Computed values

Calculations on the (100) surface of Ti4Fe (space group I4/m) (3.5 Å film) with vdW-DF-cx (remark: doubtful: it includes the strain energy of another functional's geometry) yield a specific surface energy of 2.44 J/m2.
With GGA-PBEsol, we obtain for the (110) surface of TiNbSi4 (space group C2/m) (10.2 Å film) a density of states within about 0.2 eV of the Fermi energy of 0.471 states/eV per atom.
With SevenNet-l3i5 (machine-learned potential), we obtain for the (001) facet of molybdenum cobalt germanide MoCoGe (space group No. 62) (3.5 Å thick film) a specific surface energy of 1.85 J/m2.
Calculations on the (100) facet of uranium bismuth telluride UBiTe (space group No. 129) (10.9 Å thick film) with GGA-PBEsol yield a density of states within about 0.2 eV of the Fermi energy of 2.451 states/eV per atom, a spin polarization ratio near the Fermi energy of 95.83 % and a maximum spin magnetic moment on a single atom of 2.417 μ_B.
With PET-OMAD-S (machine-learned potential), we obtain for Pb substituting for Nb in Nb2C (space group P-3m1) (1 in 18) a substitution energy E_sub of 3.56 eV.
Calculations on the Ti-Ag-Ga compound TiAg2Ga (space group No. 123) with r²SCAN yield a volume of 16.9 Å^3/atom.
With GGA-PBEsol, we obtain for a (010) film of strontium aluminum germanide Sr3Al2Ge2 (~7 Å thick, outermost Al replaced by In) a mean NN distance of 2.853 Å, a vertical height h between the lowest and highest atoms of 5.722 Å and a shortest interatomic distance between a substituted site and the remainder of the film of 2.594 Å.
With HSE, we obtain for the (010) facet of barium lanthanum oxide Ba3LaO4 (space group No. 31) (7.6 Å thick film) an E_vac − EF of 2.72 eV.
With PET-OMAD-S (machine-learned potential), we obtain for the W-Mo-Ru compound WMo3Ru4 (space group No. 187) a lowest zone-centre optic mode frequency (negative when imaginary) of 46.40 cm⁻¹.
With r²SCAN, we obtain for Ga at the Si position (site 1 of 2) in barium nickel silicide Ba2NiSi3 (space group No. 189) (1 out of 18) a substitution energy E_sub of 0.20 eV.
With HSE, we obtain for the (100) facet of V-Au compound VAu3 (space group No. 129) (4.7 Å thick film) a calculated electronic band gap of 0.00 eV.
Calculations on a neutral Ga-on-P antisite defect in Ga4Al2PAs5 (space group No. 146) (48-atom simulation cell) with TM (remark: doubtful: the moment doesn't fit the electron count, so bands are partly filled on this k-mesh) yield a total magnetization of the cell of 0.750 μ_B and a maximum spin magnetic moment on a single atom of 0.103 μ_B.